With hybrid DFT (HSE06), we obtain for C on O's site near the interface of amorphous SiO2 on amorphous InGaZnO4 (model 2) (2.0 Å into the amorphous InGaZnO4 from interface 1) (remark: one site in one model; one charge is only metastable; the glass itself may hold the carrier; a nearby site is lower; a lower state of another sort isn't counted; includes a wider rearrangement of the stack; an unsure charge correction; this method missed its lab check) a (+3/+2) charge transition level above the a-InGaZnO4 VBM of 2.74 eV.
With TASK, we obtain for Al_Ga with added F near the a-Al2O3/a-InGaZnO4 interface (within non-crystalline InGaZnO4, 0.4 Å from interface no. 1) (remark: one site in one model; a metastable level in HSE06; the glass itself may hold the carrier; includes a wider rearrangement of the stack; the same calculation in HSE06 missed its lab check) a (0/-1) charge transition level above the a-InGaZnO4 VBM of 0.04 eV.